{"compound": "CaCdMo2O8", "space_group": "I-4", "method": "DFT-PBEsol", "E_form [eV per atom]": -2.18}
{"compound": "SnGeSb4Se8", "space_group": "Cm", "method": "SevenNet-0 (machine-learned potential)", "E_form [eV per atom]": -0.23}
{"compound": "Rb2Ca2Cl5Br", "space_group": "Cmmm", "method": "RPBE", "remark": "doubtful: it includes the strain energy of another functional's geometry", "E_form [eV per atom]": -2.15}
{"compound": "SnZn3O4", "space_group": "Cm", "method": "DFT-PBEsol", "E_form [eV per atom]": -1.30}
{"compound": "Rb2GeSnIBr5", "space_group": "Pmmm", "method": "PET-OMat-S+D3(BJ) (machine-learned potential)", "E_form [eV per atom]": -1.33}
{"compound": "TmHg", "space_group": "Pm-3m", "method": "DFT (LDA)", "E_form [eV per atom]": -0.69}
{"compound": "Cu2ZnSnSe4", "space_group": "Ama2", "method": "DFT-PBE", "E_form [eV per atom]": -0.34, "experiment": "Cu2ZnSnSe4 (I-4): formation enthalpy = -391.91 kJ/mol (298 K, calorimetry from elements)"}
{"compound": "AuLi", "space_group": "P63/mmc", "method": "DFT-PBE", "E_form [eV per atom]": -0.42}